DFT results

At the r2SCAN meta-GGA level, F on O's site next to F on O's site in cubic Sc2O3 in Ia-3 (charge 0) (remark: such values missed their lab check, which had only other elements) shows a Sc 2p initial-state CLS (binding-energy scale, perfect-crystal reference) of one atom at a distance of 1.5 Å from the defect centre of -0.09 eV, a Sc 2p initial-state CLS (binding-energy scale, perfect-crystal reference) of one atom at a distance of 2.5 Å from the defect centre of 0.29 eV, a Sc 2p initial-state CLS (binding-energy scale, perfect-crystal reference) of one atom at a distance of 2.6 Å from the defect centre of -0.28 eV, a Sc 2p initial-state CLS (binding-energy scale, perfect-crystal reference) of one atom at a distance of 3.0 Å from the defect centre of 0.27 eV, a Sc 2p initial-state CLS (binding-energy scale, perfect-crystal reference) of one atom at a distance of 3.1 Å from the defect centre of -0.29 eV and a Sc 2p initial-state CLS (binding-energy scale, perfect-crystal reference) of one atom at a distance of 3.7 Å from the defect centre of 0.08 eV.